* clean W(110), surface W atom (bonded to 10 W, and to N of the adsorbate; 0.1 Å above the adsorbate-free surface's top heavy atom; one of 2 alike) beside the adsorbed product of the step NMe2* → MeN=CH2* + H* (earlier: NMe2 is adsorbed alone), 0.88 nm⁻² coverage: PBEsol ΔSCF on r2SCAN+rVV10 geometries (remark: its lab check passed, but had no case like this; the product may have lower forms) binding energy of the W 4f7/2 photoemission line (zero at the Fermi level, calibrated using one measured line) 31.29 eV, W 4f7/2 binding energy shift relative to the substrate peak -0.10 eV